Simulation summary

- Ni₂PdTiO₆ in No. 146: r2SCAN+U net magnetic moment 0.00 μB per atom
- HfTi₂GaC in No. 123: r2SCAN meta-GGA magnetisation 0.14 T, spin polarisation at Fermi level 4 %
- NiFeV4O12 in C2: r2SCAN+U electrons per atom (filled shells, Ni 3d) 8.1, band centre from the valence band top (filled shells, Ni 3d) -3.96 eV, electrons per atom (filled shells, Fe 3d) 6.1, band centre from the valence band top (filled shells, Fe 3d) -3.58 eV, electrons per atom (filled shells, V 3d) 2.9, band centre from the valence band top (filled shells, V 3d) -5.08 eV
- TiCuGe₂ in No. 129: r2SCAN meta-GGA bulk modulus 127 GPa
- Na₂Mn(NH₂)₄ in No. 14: r2SCAN meta-GGA shear modulus 12.0 GPa, Young's modulus 30.0 GPa, Poisson ratio 0.25, density 1.96 g/cm³, hydrostatic bulk modulus 19.8 GPa, universal anisotropy index 0.19 [observed: density = 1.86 g/cm³ (single crystal, monoclinic, direct density measurement)]
- Sc₅Pb₃ in No. 193: r2SCAN meta-GGA nearest neighbours (Sc–Pb) 2.91 Å
- Fe₄(P₄O₁₃)(PO₄)(P₂O₇) in No. 2: r2SCAN+U nearest neighbours (P–O) 1.48 Å, nearest neighbours (Fe–O) 1.90 Å
- Sc₃AlO in No. 63: r2SCAN meta-GGA resistivity times mean free path along worst axis 56.8 ×10⁻¹⁶ Ω m²
- C₇H₁₀N₂O₂ in No. 2: r2SCAN+rVV10 shifted to the HSE06 gap refractive index at 589 nm (at 38° from c) 1.51, refractive index at 589 nm (at 25° from a) 1.76, refractive index at 589 nm (at 61° from b) 1.94
- Ni₈GeP₂ in No. 71: r2SCAN meta-GGA colour CIELAB (L*) 79, colour CIELAB (a*) 1, colour CIELAB (b*) 9, colour CIELAB (C*) 9
- TiMn₅Co₆ in No. 71: r2SCAN meta-GGA elastic constant (C11) 347 GPa, elastic constant (C12) 140 GPa, elastic constant (C13) 97.1 GPa, elastic constant (C22) 305 GPa, elastic constant (C23) 138 GPa, elastic constant (C33) 344 GPa
- Li₂RhAl in No. 216: r2SCAN meta-GGA (remark: metallic, and in good metals electrons carry most of the heat) bulk over shear modulus 2.17, longitudinal sound speed 5.57 km/s, transverse sound speed 2.98 km/s, mean sound speed 3.33 km/s, Debye temperature 419 K, minimum lattice thermal conductivity 1.1 W/(m K)